DFT results

When Sr2Ta2O7 (Cmc21) (-0.75% uniaxial strain along [010]) is calculated with DFT (PBEsol), the energy relative to the unstrained cell is 0.448 meV/atom and the uniaxial stress, positive in tension is -1.074 GPa.

We ran DFT (PBEsol) on Zn2Hg3S5 (I-4m2) (ε_[001] = -0.5%, uniaxial) and found that its energy relative to the unstrained cell is 0.066 meV/atom and its uniaxial stress, positive in tension is -0.177 GPa.

When Sn8AuCu (C222) ((010) plane strained biaxially by -0.8%) is calculated with DFT (PBEsol), the energy relative to the unstrained cell is 0.606 meV/atom and the mean in-plane stress, positive in tension is -0.327 GPa.

We ran DFT-LDA on B1 YN (under +1.12% shear between [001] and [110]) and found that its energy relative to the unstrained cell is 0.692 meV/atom and its shear stress is 1.447 GPa.

When TiV2Si2C5 (P3m1) ((0001) plane strained biaxially by +0.5%) is calculated with PET-MAD-S 1.6 (machine-learned potential), the energy relative to the unstrained cell is 0.665 meV/atom and the mean in-plane stress, positive in tension is 1.853 GPa.

We ran PET-OMAD-S (machine-learned potential) on RuB (P-6m2) (ε_[11-20] = +1.6%, uniaxial) and found that its energy relative to the unstrained cell is 2.917 meV/atom and its uniaxial stress, positive in tension is 5.556 GPa.

When Zn2SbTi3O8 (R-3m) (-1% biaxial strain in the (10-10) plane) is calculated with MACE-MPA-0 (machine-learned potential), the energy relative to the unstrained cell is 1.344 meV/atom and the mean in-plane stress, positive in tension is -1.804 GPa.

We ran MACE-MPA-0 (machine-learned potential) on NiPdCo2Fe4 (P4mm) (uniaxial [110] strain of +2%, laterally clamped) (remark: doubtful: it relaxed to a cell whose proportions differ from the given one's by over 8%) and found that its energy relative to the unstrained cell is 4.187 meV/atom and its uniaxial stress, positive in tension is 5.368 GPa.